When a Ru dopant on a Ti site (RuTi) in rutile TiO2 (charge +3, spin 1/2, about Cs symmetry, nucleus: Ti with 6 O at 1.84 to 2.11 Å, 3.09 Å from the atom with the most spin, mean of 2 alike) is calculated with r²SCAN on HSE06 geometries (remark: not checked against measurements), the ⁴⁷Ti quadrupolar coupling constant is 14.7 MHz.